DFT results

crystal & space group & system & functional & result & lab value \\
\hline
zirconium dialuminide & P6/mmm, No. 191 & - & LDA & lowest optical phonon at the zone centre (negative if imaginary) 141.4 cm⁻¹ & - \\
LaBN$_2$ & R-3m, No. 166 & - & PET-MAD-S 1.6 (machine-learned potential) & lowest optical phonon at the zone centre (negative if imaginary) 207.1 cm⁻¹; mean lattice thermal conductivity at 300 K 17.20 W/(m K); lattice thermal conductivity across the c axis at 300 K 17.30 W/(m K); lattice thermal conductivity along the c axis at 300 K 16.99 W/(m K); mean lattice thermal conductivity at 300 K with a single isotope of each element 17.27 W/(m K) & - \\
SnHfSi$_2$O$_8$ & Cmm2, No. 35 & - & r²SCAN & lowest optical phonon at the zone centre (negative if imaginary) 89.33 cm⁻¹; mean lattice thermal conductivity at 300 K 9.048 W/(m K); mean lattice thermal conductivity at 300 K with a single isotope of each element 9.115 W/(m K) & - \\
Ti6PdPt & Pm-3 & +0.75% biaxial strain in the (110) plane & EAM (force field) & lowest optical phonon at the zone centre (negative if imaginary) 73.92 cm⁻¹ & - \\
La$_2$ZnPtO$_6$ & R-3, No. 148 & - & PET-OMat-S (machine-learned potential) & lowest optical phonon at the zone centre (negative if imaginary) 52.02 cm⁻¹ & - \\
SrTiO3 & R-3 & +3% biaxial strain in the (10-10) plane, other dimensions held & PBEsol & lowest optical phonon at the zone centre (negative if imaginary) 117.5 cm⁻¹; mean electronic relative permittivity 4.604; long-wavelength refractive index (mean over directions) 2.146 & unstrained SrTiO3 (Pm-3m): refractive index = 2.41 (visible light); unstrained SrTiO3 (perovskite, Pm-3m): electronic permittivity = 5.2 \\
AuAlI$_4$ & I-4, No. 82 & - & LDA & lowest optical phonon at the zone centre (negative if imaginary) 30.09 cm⁻¹ & - \\
Ca$_4$Bi$_2$O & I4/mmm, No. 139 & [100], [001] shear strain component = +4.5% & r²SCAN+D3(BJ)-ATM & lowest optical phonon at the zone centre (negative if imaginary) 62.74 cm⁻¹; mean electronic relative permittivity 8.751; long-wavelength refractive index (mean over directions) 2.958 & - \\
Zr$_3$IrCu$_2$Zn$_3$ & P-62m, No. 189 & - & PBEsol & lowest optical phonon at the zone centre (negative if imaginary) 73.20 cm⁻¹ & - \\
VTiCN & R3m, No. 160 & at p = 2.5 GPa & r²SCAN & lowest optical phonon at the zone centre (negative if imaginary) 191.1 cm⁻¹ & - \\
RbSnP & P3m1, No. 156 & - & PBEsol & lowest optical phonon at the zone centre (negative if imaginary) 70.56 cm⁻¹ & - \\
InAu$_2$Sb & R-3m, No. 166 & - & HSE06 & lowest optical phonon at the zone centre (negative if imaginary) 75.84 cm⁻¹ & - \\
Zr$_3$AlC & Pm-3m, No. 221 & - & LDA & lowest optical phonon at the zone centre (negative if imaginary) 178.6 cm⁻¹ & - \\
VCo$_3$Te$_4$ & P-43m, No. 215 & - & LDA & lowest optical phonon at the zone centre (negative if imaginary) 70.98 cm⁻¹ & - \\
Y$_2$ZnIn & Fm-3m, No. 225 & biaxially strained by +1.5% in the (110) plane & HSE06 & lowest optical phonon at the zone centre (negative if imaginary) 103.2 cm⁻¹ & - \\
V$_3$Mo$_2$ & R-3m, No. 166 & at p = 3 GPa & r²SCAN & lowest optical phonon at the zone centre (negative if imaginary) 209.8 cm⁻¹ & - \\